First-principles data

## YSc2Pd4In (space group R-3m), neutral Y-on-In antisite, 32-atom cell, from the pure elements
DFT-PBEsol results
energy of formation: 0.16 eV

## RhSb3S8 (space group R-3m), sheet, 1 layer
DFT (LDA) results
DOS within ~0.2 eV of E_F: 0.536 states/eV per atom

## Cr3Pd (space group Pm-3n)
SOGGA results
atomic volume: 12.0 Å^3/atom

## HfPt3Se6Te2 (space group P3m1), Bi substituting for Se (site 2 of 6), 1 of 18 replaced
rev-vdW-DF2 results
DOS within ~0.4 eV of E_F: 0.306 states/eV per atom